First-principles data

[MACE-MPA-0+D3(BJ) (machine-learned potential)] In4Si3GeO14 (P1) (remark: doubtful: the cell and its end members may not have kept one structure): energy relative to the composition-weighted average of In2Si2O7 and In2Ge2O7 in their P21/c forms = 4.067 meV per atom